Task: estimate the r²SCAN result for NbVGaC in P63mc.
Answer: mean interband ε2 from 800 to 2500 nm 27